Simulation summary

r2SCAN+rVV10//rev-vdW-DF2 gives CH3NHCHCH2 adsorbed on Rh(111) (remark: the same calculation in rev-vdW-DF2 missed its lab check on binding energies; the slab's lower magnetic state isn't used) a harmonic free energy of adsorption at 10 Pa (200 °C) of -0.90 eV, a harmonic free energy of adsorption at 10 Pa (300 °C) of -0.62 eV and a harmonic free energy of adsorption at 10 Pa (400 °C) of -0.34 eV.
r2SCAN ΔSCF on r2SCAN+rVV10 geometries predicts that a C atom (in C2H6N; bonded to 3 H and N; one of 2 alike) of the adsorbed product of the step SiMe3* → SiMe2* + Me* (earlier: SiMe3(NMe2) dissociates at its bond to NMe2) on bare (0001)-oriented cobalt surface (areal coverage of 1.19 per square nanometer) (remark: not checked against measurements; the product may have lower forms) has a core-level C 1s binding-energy shift (relative to C bonded to 3 H and N in gaseous SiMe3(NMe2), after adding the adsorbate-free surface's work function) of -1.02 eV, an initial-state part of the C 1s shift (relative to C bonded to 3 H and N in gaseous SiMe3(NMe2), after adding the adsorbate-free surface's work function) of 1.51 eV and a final-state (screening) part of the C 1s shift (relative to C bonded to 3 H and N in gaseous SiMe3(NMe2), after adding the adsorbate-free surface's work function) of -2.53 eV.
r2SCAN+rVV10 gives the reaction Al-O + H2 → Al-H + H-O of one molecule with one Al-O bond in amorphous Al2O3 (at one 1.83 Å bond picked as typical, with the attacked Al bonded to 5 O, and the leaving O to 3 Al at angles of 98° and 107° to the bond, in the product) (remark: a learned potential made the glass; other bonds change too) a distance from the attacked Al to the leaving O of 3.33 Å, a distance from the attacked Al to the molecule's attacking H of 1.63 Å, a distance from the molecule's attacking H to the transferred H of 3.05 Å and a distance from the leaving O to the transferred H of 0.97 Å.
transition-state theory on HSE06-D3(BJ)//r2SCAN+rVV10 predicts that the ligand transfer F* + CCl4 → Cl* + CFCl3, which hands Cl to a top Ga atom (originally bonded to 3 F and 2 O) on β-Ga2O3(010) slab with a fluorinated surface holding 11.6 F per nm² (A = 1.37 nm² per surface cell) (remark: r2SCAN+rVV10 missed its lab check on barriers; the saddle may be that of another motion; the surface is metastable, as it has a lower form) has a log10 of the rate of crossing the barrier in s⁻¹ (from the gas at 1 Torr, per free site, 150 °C) of 0.8, a log10 of the rate of crossing the barrier in s⁻¹ (from the gas at 1 Torr, per free site, 250 °C) of 1.0, a log10 of the rate of crossing the barrier in s⁻¹ (from the gas at 1 Torr, per free site, 350 °C) of 1.2, a log10 of the rate constant of crossing the barrier in s⁻¹ (from the adsorbed state, 150 °C) of 6.0, a log10 of the rate constant of crossing the barrier in s⁻¹ (from the adsorbed state, 250 °C) of 7.3 and a log10 of the rate constant of crossing the barrier in s⁻¹ (from the adsorbed state, 350 °C) of 8.2.
LDA gives Ca-substituted wurtzite ZnO (4.17% cation-site substitution) (no applied stress, one SQS realization with cell contents Zn46Ca2O48, uniformly poled (one domain)) (remark: not checked against measurements) a piezoelectric constant e33 of 1.36 C/m², a piezoelectric constant e31 of -0.68 C/m², a piezoelectric constant e15 of -0.52 C/m² and a piezoelectric constant e31,f of a clamped film of -1.43 C/m².
r²SCAN predicts that a Zn atom (bonded to 4 O; 2.47 Å from the defect) at interstitial H (charge +1; as a hydroxyl; nearest metals Zn at 2.5 Å, Ga at 2.6 Å, Zn at 2.6 Å, In at 2.6 Å and In at 2.8 Å) in amorphous InGaZnO4 of low density (4.75 g/cm³) (remark: such values missed their lab check; a learned potential made the glass) has a quadrupole coupling C_Q of ⁶⁷Zn of 26.5 MHz and a field-gradient asymmetry η of 0.21.
transition-state theory on ωB97M-V//r2SCAN+rVV10 predicts that the reaction Hf(NMe2)4 → HfC8H24N4(H)* (in which the surface's O-H bond parts, with what it took from the surface in brackets; Hf(NMe2)4 = tetrakis(dimethylamido)hafnium) at a full inhibitor layer of bis(dimethylamino)dimethylsilane (bound by SiMe2(NMe2)2 + H* → SiC4H12N* + C2H7N; 1.7 per nm²) on amorphous HfO2 with 6.7 OH per nm² (1.19 nm² cell, gas at 10 Pa) (remark: not checked against measurements; one patch of a glass that a learned potential made; with estimated vibrations) has a log10 of the rate constant of the reaction from the adsorbed state in s⁻¹ (250 °C) of 3.6.
RPBE//rev-vdW-DF2 gives HCOOH(a) → HCO(a) + OH(a) on the molybdenum (321) surface (remark: not checked against measurements) a reaction energy (each species adsorbed separately) of -1.63 eV.
r2SCAN + a Boltzmann size-effect model predicts that beta-nickel monoaluminide (orientation-averaged, single crystal, diffuse surface scattering (p = 0)) (remark: not checked against measurements; its bulk resistivity comes from a calculation that missed its lab check) has a thin-film resistivity at 295 K (5 nm thick) of 12.9 μΩ cm, a thin-film resistivity at 295 K (10 nm thick) of 9.43 μΩ cm, a thin-film resistivity at 295 K (20 nm thick) of 7.46 μΩ cm and a thin-film resistivity at 295 K (50 nm thick) of 6.15 μΩ cm.
ωB97M-V//ωB97X-D3(BJ) predicts that the gas-phase dissociative electron attachment e⁻ + GaMe2Br → GaMe2⁻ + Br (remark: not checked against measurements) has a thermochemical threshold energy at 0 K of 3.07 eV.
RPBE ΔSCF on r2SCAN+rVV10 geometries predicts that a Cl atom (in Cl2HSi; bonded to Si, and to Ti of the surface; one of 2 alike) of reacted SiHCl3 (split into Cl2HSi (on Si and Ti) and Cl (on Ti)) on clean C54-TiSi2(001) (areal coverage of 0.64 per square nanometer) (remark: its lab check passed, but had no case like this; the thin slab distorts; the surface is metastable, as it has a lower form; other products may be lower) has a core-level Cl 2p3/2 binding energy (from the Fermi level, calibrated to one measured line) of 200.14 eV.
r2SCAN ΔSCF gives a Zn atom (with a share of the trapped electrons; neighbours O at 1.93, 2.00 and 2.07 Å; nearest metal Ga at 2.33 Å; 2.52 Å from the defect) at interstitial H (charge -1; as a hydroxyl; nearest metals Ga at 2.5 Å, Zn at 2.5 Å, Ga at 2.6 Å, In at 3.0 Å and Zn at 3.4 Å) in amorphous In-Ga-Zn oxide (In:Ga:Zn = 1:3:2) (remark: not checked against measurements; a learned potential made the glass; metals trap two of the electrons, and in HSE06 such forms are almost never as stable as charge +1; without the cell's charged background, about 0.2 eV higher per unit of positive charge) a core-level Zn 2p binding-energy shift (relative to its element's mean in the defect-free film) of -0.39 eV.